DFT results

Ga<sub>3</sub>Co in P4<sub>2</sub>/mnm, temperature: 300 K by DFT (r2SCAN) (remark: metallic, and in good metals electrons carry most of the heat; the lattice part leaves out scattering by electrons, so may be too high) → Wiedemann–Franz electronic thermal conductivity at room temperature 10 W/m·K, κ<sub>lat</sub> 2.0 W/m·K, lattice contribution to thermal conductivity in the isotopically pure limit 2.0 W/m·K, κ<sub>lat</sub> (grain size 100 nm) 1.6 W/m·K, lattice thermal diffusivity α<sub>L</sub> 0.79 mm²/s, C<sub>V</sub> 2.54 MJ/(m³ K), specific-heat-weighted anharmonic phonon linewidth in percent of frequency 3.3
ZrAl3-type InPd<sub>3</sub> in I4/mmm, temperature: 300 K by DFT (r2SCAN) (remark: metallic, and in good metals electrons carry most of the heat; the lattice part leaves out scattering by electrons, so may be too high) → Wiedemann–Franz electronic thermal conductivity at room temperature 85 W/m·K, κ<sub>lat</sub> 5.5 W/m·K, lattice contribution to thermal conductivity in the isotopically pure limit 5.6 W/m·K, κ<sub>lat</sub> (grain size 100 nm) 4.6 W/m·K, lattice thermal diffusivity α<sub>L</sub> 2.2 mm²/s, C<sub>V</sub> 2.50 MJ/(m³ K), specific-heat-weighted anharmonic phonon linewidth in percent of frequency 2.3
ordered TiGe<sub>1.5</sub>Si<sub>0.5</sub> in C222<sub>1</sub>, temperature: 300 K by DFT (r2SCAN) (remark: metallic, and in good metals electrons carry most of the heat; the lattice part leaves out scattering by electrons, so may be too high) → Wiedemann–Franz electronic thermal conductivity at room temperature 53 W/m·K, lattice thermal conductivity κ<sub>L</sub> in the a direction 6.5 W/m·K, lattice thermal conductivity along [010] 7.6 W/m·K, lattice thermal conductivity along the c axis 10 W/m·K
NiCoSi<sub>4</sub> in P4/mmm, temperature: 300 K by DFT (r2SCAN) (remark: metallic, and in good metals electrons carry most of the heat; the lattice part leaves out scattering by electrons, so may be too high) → Wiedemann–Franz electronic thermal conductivity at room temperature 120 W/m·K, κ<sub>lat</sub> 38 W/m·K, lattice contribution to thermal conductivity in the isotopically pure limit 40 W/m·K, κ<sub>lat</sub> (grain size 100 nm) 24 W/m·K, lattice thermal diffusivity α<sub>L</sub> 14 mm²/s, C<sub>V</sub> 2.73 MJ/(m³ K), specific-heat-weighted anharmonic phonon linewidth in percent of frequency 0.42
purple plague (AuAl2) in Fm-3m, at 300 K by DFT (r2SCAN) (remark: metallic, and in good metals electrons carry most of the heat; the lattice part leaves out scattering by electrons, so may be too high) → Wiedemann–Franz electronic thermal conductivity at room temperature 120 W/m·K, κ<sub>lat</sub> 26 W/m·K, lattice contribution to thermal conductivity in the isotopically pure limit 26 W/m·K, κ<sub>lat</sub> (grain size 100 nm) 13 W/m·K, lattice thermal diffusivity α<sub>L</sub> 12 mm²/s, C<sub>V</sub> 2.09 MJ/(m³ K), specific-heat-weighted anharmonic phonon linewidth in percent of frequency 0.57
NiAs-type ScTe in P63/mmc, at 300 K by r2SCAN+rVV10 (remark: metallic, and in good metals electrons carry most of the heat; the lattice part leaves out scattering by electrons, so may be too high) → charge-carrier thermal conductivity LσT at room temperature calculated with r²SCAN 17 W/m·K, κ<sub>lat</sub> 11 W/m·K, lattice contribution to thermal conductivity in the isotopically pure limit 11 W/m·K, κ<sub>lat</sub> (grain size 100 nm) 7.2 W/m·K, lattice thermal diffusivity α<sub>L</sub> 6.9 mm²/s, C<sub>V</sub> 1.56 MJ/(m³ K), specific-heat-weighted anharmonic phonon linewidth in percent of frequency 1.0
γ-CuTi, temperature: 300 K by DFT (r2SCAN) (remark: metallic, and in good metals electrons carry most of the heat; the lattice part leaves out scattering by electrons, so may be too high) → Wiedemann–Franz electronic thermal conductivity at room temperature 39 W/m·K, κ<sub>lat</sub> 11 W/m·K, lattice contribution to thermal conductivity in the isotopically pure limit 11 W/m·K, κ<sub>lat</sub> (grain size 100 nm) 8.2 W/m·K, lattice thermal diffusivity α<sub>L</sub> 4.0 mm²/s, C<sub>V</sub> 2.72 MJ/(m³ K), specific-heat-weighted anharmonic phonon linewidth in percent of frequency 1.1
PdNiSi<sub>2</sub> in P2<sub>1</sub>/m, temperature: 300 K by DFT (r2SCAN) (remark: metallic, and in good metals electrons carry most of the heat; the lattice part leaves out scattering by electrons, so may be too high) → Wiedemann–Franz electronic thermal conductivity at room temperature 47 W/m·K, lattice thermal conductivity κ<sub>L</sub> in the a direction 6.3 W/m·K, lattice thermal conductivity along [010] 5.5 W/m·K, lattice thermal conductivity along the c axis 6.4 W/m·K
CrB-type YSi, temperature: 300 K by DFT (r2SCAN) (remark: metallic, and in good metals electrons carry most of the heat; the lattice part leaves out scattering by electrons, so may be too high) → Wiedemann–Franz electronic thermal conductivity at room temperature 31 W/m·K, lattice thermal conductivity κ<sub>L</sub> in the a direction 22 W/m·K, lattice thermal conductivity along [010] 16 W/m·K, lattice thermal conductivity along the c axis 21 W/m·K
Ti4CN3 in Pm-3m, at 300 K by DFT (r2SCAN) (remark: metallic, and in good metals electrons carry most of the heat; the lattice part leaves out scattering by electrons, so may be too high) → Wiedemann–Franz electronic thermal conductivity at room temperature 43 W/m·K, κ<sub>lat</sub> 41 W/m·K, lattice contribution to thermal conductivity in the isotopically pure limit 44 W/m·K, κ<sub>lat</sub> (grain size 100 nm) 19 W/m·K, lattice thermal diffusivity α<sub>L</sub> 13 mm²/s, C<sub>V</sub> 3.10 MJ/(m³ K), specific-heat-weighted anharmonic phonon linewidth in percent of frequency 0.95
Mn<sub>3</sub>B<sub>4</sub> in Immm, temperature: 300 K by DFT (r2SCAN) (remark: metallic, and in good metals electrons carry most of the heat; the lattice part leaves out scattering by electrons, so may be too high) → electronic thermal conductivity at room temperature from the Wiedemann–Franz law (PBEsol) 22 W/m·K, κ<sub>lat</sub> 60 W/m·K, lattice contribution to thermal conductivity in the isotopically pure limit 61 W/m·K, κ<sub>lat</sub> (grain size 100 nm) 24 W/m·K, lattice thermal diffusivity α<sub>L</sub> 17 mm²/s, C<sub>V</sub> 3.45 MJ/(m³ K), specific-heat-weighted anharmonic phonon linewidth in percent of frequency 0.56 [measured: thermal conductivity 8.6 W/(m K)]
MoB in I41/amd, at 300 K by DFT (r2SCAN) (remark: metallic, and in good metals electrons carry most of the heat; the lattice part leaves out scattering by electrons, so may be too high) → Wiedemann–Franz electronic thermal conductivity at room temperature 55 W/m·K, lattice thermal conductivity κ<sub>L</sub> in the a direction 47 W/m·K, lattice thermal conductivity along [010] 47 W/m·K, lattice thermal conductivity along the c axis 33 W/m·K
V<sub>6</sub>C<sub>5</sub> in P3<sub>1</sub>12, temperature: 300 K by DFT (r2SCAN) (remark: metallic, and in good metals electrons carry most of the heat; the lattice part leaves out scattering by electrons, so may be too high) → electronic thermal conductivity at room temperature from the Wiedemann–Franz law (PBEsol) 13 W/m·K, κ<sub>lat</sub> 48 W/m·K, lattice contribution to thermal conductivity in the isotopically pure limit 48 W/m·K, κ<sub>lat</sub> (grain size 100 nm) 19 W/m·K, lattice thermal diffusivity α<sub>L</sub> 17 mm²/s, C<sub>V</sub> 2.89 MJ/(m³ K), specific-heat-weighted anharmonic phonon linewidth in percent of frequency 0.31
Nb<sub>2</sub>O<sub>3</sub> in C2/c, temperature: 300 K by DFT (r2SCAN) (remark: metallic, and in good metals electrons carry most of the heat; the lattice part leaves out scattering by electrons, so may be too high) → Wiedemann–Franz electronic thermal conductivity at room temperature 11 W/m·K, κ<sub>L</sub> ∥ a (within one 100 nm grain) 12 W/m·K, lattice contribution to the thermal conductivity along b within one grain of size 100 nm 14 W/m·K, c-axis lattice thermal conductivity of a single 100 nm grain 12 W/m·K
Sn<sub>2</sub>Ru in I4/mcm, temperature: 300 K by DFT (r2SCAN) (remark: metallic, and in good metals electrons carry most of the heat; the lattice part leaves out scattering by electrons, so may be too high) → Wiedemann–Franz electronic thermal conductivity at room temperature 38 W/m·K, κ<sub>lat</sub> 2.5 W/m·K, lattice contribution to thermal conductivity in the isotopically pure limit 2.5 W/m·K, κ<sub>lat</sub> (grain size 100 nm) 1.9 W/m·K, lattice thermal diffusivity α<sub>L</sub> 1.2 mm²/s, C<sub>V</sub> 2.05 MJ/(m³ K), specific-heat-weighted anharmonic phonon linewidth in percent of frequency 3.9
Nb<sub>7</sub>BaO<sub>9</sub> in P4/mmm, temperature: 300 K by DFT (r2SCAN) (remark: metallic, and in good metals electrons carry most of the heat; the lattice part leaves out scattering by electrons, so may be too high) → Wiedemann–Franz electronic thermal conductivity at room temperature 20 W/m·K, lattice thermal conductivity κ<sub>L</sub> in the a direction 17 W/m·K, lattice thermal conductivity along [010] 17 W/m·K, lattice thermal conductivity along the c axis 6.2 W/m·K
Ta<sub>2</sub>Se in P4/nmm, temperature: 300 K by r2SCAN+rVV10 (remark: metallic, and in good metals electrons carry most of the heat; the lattice part leaves out scattering by electrons, so may be too high) → charge-carrier thermal conductivity LσT at room temperature calculated with r²SCAN 5.2 W/m·K, κ<sub>lat</sub> 12 W/m·K, lattice contribution to thermal conductivity in the isotopically pure limit 12 W/m·K, κ<sub>lat</sub> (grain size 100 nm) 8.1 W/m·K, lattice thermal diffusivity α<sub>L</sub> 5.7 mm²/s, C<sub>V</sub> 2.10 MJ/(m³ K), specific-heat-weighted anharmonic phonon linewidth in percent of frequency 0.60
W<sub>2</sub>N in P6<sub>3</sub>/mmc, temperature: 300 K by DFT (r2SCAN) (remark: metallic, and in good metals electrons carry most of the heat; the lattice part leaves out scattering by electrons, so may be too high) → Wiedemann–Franz electronic thermal conductivity at room temperature 33 W/m·K, κ<sub>lat</sub> 120 W/m·K, lattice contribution to thermal conductivity in the isotopically pure limit 170 W/m·K, κ<sub>lat</sub> (grain size 100 nm) 48 W/m·K, lattice thermal diffusivity α<sub>L</sub> 43 mm²/s, C<sub>V</sub> 2.84 MJ/(m³ K), specific-heat-weighted anharmonic phonon linewidth in percent of frequency 0.16
L12-ordered Pt<sub>3</sub>Co, temperature: 300 K by DFT (r2SCAN) (remark: metallic, and in good metals electrons carry most of the heat; the lattice part leaves out scattering by electrons, so may be too high) → electronic thermal conductivity at room temperature from the Wiedemann–Franz law (PBEsol) 95 W/m·K, κ<sub>lat</sub> 5.7 W/m·K, lattice contribution to thermal conductivity in the isotopically pure limit 5.8 W/m·K, κ<sub>lat</sub> (grain size 100 nm) 4.1 W/m·K, lattice thermal diffusivity α<sub>L</sub> 2.1 mm²/s, C<sub>V</sub> 2.75 MJ/(m³ K), specific-heat-weighted anharmonic phonon linewidth in percent of frequency 1.7
MAX-phase GaNb<sub>2</sub>C, temperature: 300 K by DFT (r2SCAN) (remark: metallic, and in good metals electrons carry most of the heat; the lattice part leaves out scattering by electrons, so may be too high) → Wiedemann–Franz electronic thermal conductivity at room temperature 31 W/m·K, κ<sub>lat</sub> 16 W/m·K, lattice contribution to thermal conductivity in the isotopically pure limit 17 W/m·K, κ<sub>lat</sub> (grain size 100 nm) 9.3 W/m·K, lattice thermal diffusivity α<sub>L</sub> 6.9 mm²/s, C<sub>V</sub> 2.37 MJ/(m³ K), specific-heat-weighted anharmonic phonon linewidth in percent of frequency 0.72
Pd<sub>4</sub>S in P-42<sub>1</sub>c, temperature: 300 K by DFT (r2SCAN) (remark: metallic, and in good metals electrons carry most of the heat; the lattice part leaves out scattering by electrons, so may be too high) → Wiedemann–Franz electronic thermal conductivity at room temperature 13 W/m·K, κ<sub>lat</sub> 1.5 W/m·K, lattice contribution to thermal conductivity in the isotopically pure limit 1.5 W/m·K, κ<sub>lat</sub> (grain size 100 nm) 1.4 W/m·K, lattice thermal diffusivity α<sub>L</sub> 0.57 mm²/s, C<sub>V</sub> 2.64 MJ/(m³ K), specific-heat-weighted anharmonic phonon linewidth in percent of frequency 4.8
L12 Ni<sub>3</sub>Ge, temperature: 300 K by DFT (r2SCAN) (remark: metallic, and in good metals electrons carry most of the heat; the lattice part leaves out scattering by electrons, so may be too high) → Wiedemann–Franz electronic thermal conductivity at room temperature 19 W/m·K, κ<sub>lat</sub> 12 W/m·K, lattice contribution to thermal conductivity in the isotopically pure limit 13 W/m·K, κ<sub>lat</sub> (grain size 100 nm) 9.7 W/m·K, lattice thermal diffusivity α<sub>L</sub> 3.5 mm²/s, C<sub>V</sub> 3.48 MJ/(m³ K), specific-heat-weighted anharmonic phonon linewidth in percent of frequency 1.5
Ni5Al3 in Cmmm, at 300 K by DFT (r2SCAN) (remark: metallic, and in good metals electrons carry most of the heat; the lattice part leaves out scattering by electrons, so may be too high) → Wiedemann–Franz electronic thermal conductivity at room temperature 59 W/m·K, κ<sub>lat</sub> 12 W/m·K, lattice contribution to thermal conductivity in the isotopically pure limit 13 W/m·K, κ<sub>lat</sub> (grain size 100 nm) 8.9 W/m·K, lattice thermal diffusivity α<sub>L</sub> 3.8 mm²/s, C<sub>V</sub> 3.24 MJ/(m³ K), specific-heat-weighted anharmonic phonon linewidth in percent of frequency 1.2
PtMn in P4/mmm, temperature: 300 K by DFT (r2SCAN) (remark: metallic, and in good metals electrons carry most of the heat; the lattice part leaves out scattering by electrons, so may be too high) → electronic thermal conductivity at room temperature from the Wiedemann–Franz law (PBEsol) 67 W/m·K, κ<sub>lat</sub> 11 W/m·K, lattice contribution to thermal conductivity in the isotopically pure limit 11 W/m·K, κ<sub>lat</sub> (grain size 100 nm) 7.4 W/m·K, lattice thermal diffusivity α<sub>L</sub> 4.2 mm²/s, C<sub>V</sub> 2.68 MJ/(m³ K), specific-heat-weighted anharmonic phonon linewidth in percent of frequency 0.95
orthorhombic Y<sub>3</sub>Ge<sub>5</sub>, temperature: 300 K by DFT (r2SCAN) (remark: metallic, and in good metals electrons carry most of the heat; the lattice part leaves out scattering by electrons, so may be too high) → Wiedemann–Franz electronic thermal conductivity at room temperature 6.0 W/m·K, lattice thermal conductivity κ<sub>L</sub> in the a direction 1.6 W/m·K, lattice thermal conductivity along [010] 1.2 W/m·K, lattice thermal conductivity along the c axis 1.2 W/m·K